{"formula": "FeUBr6", "sg": "C2/m", "xc": "HSE", "calculated lowest direct bandgap [eV]": 2.92}
{"formula": "Cu3Al2(SeO3)6", "sg": "P21/c", "xc": "r²SCAN", "calculated lowest direct bandgap [eV]": 1.14}
{"formula": "RbNa2AgBr4", "sg": "Cmcm", "xc": "r2SCAN+rVV10", "calculated lowest direct bandgap [eV]": 3.40}
{"formula": "Cs3Ce2AcTe6", "sg": "C2/m", "xc": "HSE", "calculated lowest direct bandgap [eV]": 2.66}